GGA-PBEsol gives neutral antisite Co on the Cu sublattice (CoCu) in CoCuO3 (space group #148) (40 atoms per supercell) a D(E) averaged from about 0.4 eV below to about 0.4 eV above EF of 0.787 states/eV per atom, a spin polarization ratio near the Fermi energy of -4.47 %, a total spin moment ms of the cell of 1.984 μ_B and a highest spin moment of any atom of 0.414 μ_B.
WC gives neutral antisite Ge on the Ga sublattice (GeGa) in Ca3Pd2Ga3Ge (space group #157) (27 atoms per supercell) a D(E) averaged from about 0.4 eV below to about 0.4 eV above EF of 0.396 states/eV per atom.
r2SCAN+rVV10 predicts that L12 CrNi3 has a D(E) averaged from about 0.4 eV below to about 0.4 eV above EF of 1.170 states/eV per atom, a spin polarization ratio near the Fermi energy of 65.74 % and a highest spin moment of any atom of 2.786 μ_B.
GGA-PBEsol predicts that Ca2Cu3InGa4 (space group #115) has a D(E) averaged from about 0.4 eV below to about 0.4 eV above EF of 0.387 states/eV per atom.
HSE06+D3(BJ) gives a neutral missing Se atom (VSe) (site 1 of 3) in NbW3S2Se6 (space group #44) (24 atoms per supercell) a D(E) averaged from about 0.4 eV below to about 0.4 eV above EF of 0.131 states/eV per atom.
r²SCAN predicts that a neutral missing Co atom (VCo) in RuRh2Co (space group #123) (32 atoms per supercell) has a D(E) averaged from about 0.4 eV below to about 0.4 eV above EF of 1.016 states/eV per atom, a spin polarization ratio near the Fermi energy of -20.22 %, a total spin moment ms of the cell of 18.23 μ_B and a highest spin moment of any atom of 2.202 μ_B.
GGA-PBEsol gives Nb substituting for Hf in HfPd4Al3 (space group R-3m) (1 in 4) a D(E) averaged from about 0.4 eV below to about 0.4 eV above EF of 0.498 states/eV per atom.
r2SCAN+SOC gives a neutral Ge vacancy in LaPt6Ge3Si (space group P-6m2) (33-atom cell) a D(E) averaged from about 0.4 eV below to about 0.4 eV above EF of 0.398 states/eV per atom.
GGA-PBEsol gives a potassium dopant on a titanium site (15-fold site) in Ti5Sn3 (space group P63/mcm) (1 out of 20) a D(E) averaged from about 0.4 eV below to about 0.4 eV above EF of 0.912 states/eV per atom.
r2SCAN+SOC predicts that a Cd atom occupying a Zn lattice site (CdZn) (6-fold site) in ScZn2 (space group #194) (substitution level 1/24) has a D(E) averaged from about 0.4 eV below to about 0.4 eV above EF of 0.753 states/eV per atom.
HSE06 gives neutral antisite Ge on the Al sublattice (GeAl) in EuAl2Ge2 (space group #164) (30 atoms per supercell) a D(E) averaged from about 0.4 eV below to about 0.4 eV above EF of 0.129 states/eV per atom, a spin polarization ratio near the Fermi energy of 22.64 %, a total spin moment ms of the cell of 42.08 μ_B and a highest spin moment of any atom of 6.923 μ_B.
r²SCAN gives a Ni atom occupying a Pt lattice site (NiPt) in BaMgPt2In (space group #119) (Ni doping level: 25%) a D(E) averaged from about 0.4 eV below to about 0.4 eV above EF of 0.504 states/eV per atom.
r²SCAN predicts that an Ir atom occupying an Al lattice site (IrAl) in copper(II) aluminate spinel (Ir doping level: 25%) (remark: doubtful: the cells may differ in a second way, such as a distortion that only some of them made, so their differences needn't come from the stated change) has a D(E) averaged from about 0.4 eV below to about 0.4 eV above EF of 0.347 states/eV per atom.
MS1 gives Au substituting for Pt (site 1 of 4) in Ca2Pt7ZnP3 (space group I-4m2) (1 in 14) a D(E) averaged from about 0.4 eV below to about 0.4 eV above EF of 0.309 states/eV per atom.
v2-sregTM predicts that a Nb atom occupying a Ta lattice site (NbTa) (site 1 of 2) in Ta4AlB10 (space group #191) (Nb doping level: 8.33%) has a D(E) averaged from about 0.4 eV below to about 0.4 eV above EF of 0.254 states/eV per atom.
HSEsol predicts that neutral antisite C on the N sublattice (CN) (site 1 of 2) in Hf5ZrC4N2 (space group #156) (48 atoms per supercell) has a D(E) averaged from about 0.4 eV below to about 0.4 eV above EF of 0.143 states/eV per atom.
r2SCAN+rVV10 gives an Ag atom occupying a Rh lattice site (AgRh) in C15 LaRh2 (substitution level 1/16) (remark: doubtful: the average over energy may be far from the value at the Fermi level itself, and can even change the other way) a D(E) averaged from about 0.4 eV below to about 0.4 eV above EF of 0.558 states/eV per atom.
HSE06 gives a Se atom occupying a S lattice site (SeS) (3-fold site) in Chevrel-phase SrMo6S8 (substitution level 1/16) a D(E) averaged from about 0.4 eV below to about 0.4 eV above EF of 0.360 states/eV per atom.
GGA-PBEsol gives the neutral Ge self-interstitial (Ge_i) in Ca3In4Ge2 (space group #157) (27 atoms per supercell) a D(E) averaged from about 0.4 eV below to about 0.4 eV above EF of 0.372 states/eV per atom.
WC gives TaNb2Se3 (space group #155) a D(E) averaged from about 0.4 eV below to about 0.4 eV above EF of 0.710 states/eV per atom and a maximum zone-centre vibrational frequency of the computational cell of 259.7 1/cm.
optB88-vdW gives HfPdCu (space group P4/nmm) a D(E) averaged from about 0.4 eV below to about 0.4 eV above EF of 0.344 states/eV per atom.
vdW-DF2 gives a neutral Sb-on-In antisite (4-fold site) in AgIn4SbSe8 (space group R3m) (28-atom cell) a D(E) averaged from about 0.4 eV below to about 0.4 eV above EF of 0.083 states/eV per atom.
SOGGA gives YPdGa (space group Pnma) a D(E) averaged from about 0.4 eV below to about 0.4 eV above EF of 0.616 states/eV per atom.
rev-vdW-DF2 predicts that TaSn3S6Se2 (space group #6) has a D(E) averaged from about 0.4 eV below to about 0.4 eV above EF of 0.184 states/eV per atom.
HSE06 gives HfZrTi2Ni4Si4 (space group Cm) a D(E) averaged from about 0.4 eV below to about 0.4 eV above EF of 0.353 states/eV per atom.
GGA-PBEsol predicts that a C atom occupying a N lattice site (CN) (site 2 of 7) in Cr2Ti3Hf2N7 (space group #160) (C doping level: 4.76%) has a D(E) averaged from about 0.4 eV below to about 0.4 eV above EF of 0.373 states/eV per atom, a spin polarization ratio near the Fermi energy of -1.60 %, a total spin moment ms of the cell of 12.81 μ_B and a highest spin moment of any atom of 2.033 μ_B.
r2SCAN+D3(BJ)-ATM gives Sc3Pd2Al3Si (space group #157) a D(E) averaged from about 0.4 eV below to about 0.4 eV above EF of 0.440 states/eV per atom.
GGA-PBEsol gives a neutral Ti vacancy (site 3 of 3) in Cr2Ti3NbN6 (space group P3m1) (48-atom cell) a D(E) averaged from about 0.4 eV below to about 0.4 eV above EF of 0.445 states/eV per atom, a spin polarization ratio near the Fermi energy of 11.15 %, a total spin moment ms of the cell of 16.73 μ_B and a highest spin moment of any atom of 2.052 μ_B.
TPSS predicts that the neutral Sc self-interstitial (Sc_i) in Sc8Se (space group #189) (27 atoms per supercell) has a D(E) averaged from about 0.4 eV below to about 0.4 eV above EF of 1.230 states/eV per atom.
r²SCAN predicts that a Zn atom occupying a Cd lattice site (ZnCd) in BaPt2Cd4 (space group #136) (substitution level 1/16) has a D(E) averaged from about 0.4 eV below to about 0.4 eV above EF of 0.349 states/eV per atom.
r²SCAN predicts that a neutral Ga vacancy in Ta5GaB2 (space group Fmmm) (32-atom cell) has a D(E) averaged from about 0.4 eV below to about 0.4 eV above EF of 0.532 states/eV per atom.
r²SCAN predicts that Li substituting for Au in Au3Ag7Zn (space group P3) (1 in 9) (remark: doubtful) has a D(E) averaged from about 0.4 eV below to about 0.4 eV above EF of 0.244 states/eV per atom.